compound  symmetry  system  functional  remark  electron effective mass [m₀]
CuCrS$_{2}$  R-3m  -1% uniaxial deformation along [0001]  DFT (PBEsol)  -  0.66
NaHP$_{2}$O$_{6}$  R32  -  PBE+D3(BJ)  -  0.29
Ba2ZrPbO6  Fm-3m  -  DFT (PBE)  -  0.36
Ta3N5  Cmcm  -0.8% biaxial strain in the (001) plane  DFT (PBE)  -  0.40
WMoSSe$_{3}$  P3m1  -  GLLB-SC  -  0.51
Li$_{2}$HfMoO$_{6}$  R-3  -  DFT (LDA)  -  0.65
IF$_{3}$  Cmc2$_{1}$  -  WC  -  3.06
PtSe$_{2}$  -  2D sheet  DFT (r2SCAN)  -  0.29
ordered Zr$_{0.5}$Ti$_{0.5}$O$_{2}$  Pmmm  -1% uniaxial deformation along [001]  DFT (PBE)  doubtful  0.97
ordered LiCl$_{0.75}$Br$_{0.25}$  C2/m  (010)-plane biaxial strain: +2.4%  DFT (PBE)  -  0.45
In$_{3}$GaSe$_{3}$S  P3m1  -  r2SCAN+D4  -  0.13
SrCaSn$_{2}$O$_{6}$  I-42m  -  optB88-vdW  -  0.31
ordered Sn$_{0.5}$Si$_{0.5}$O$_{2}$  P2$_{1}$  +0.75% uniaxial deformation along [001]  DFT (PBEsol)  -  0.59
GeSn3O4  P4mm  -  DFT (LDA)  -  0.29
YSc$_{2}$Ga$_{2}$N$_{5}$  R-3m  -  DFT (PBE)  -  0.41
In2TeSe  R3m  -  rSCAN  -  0.10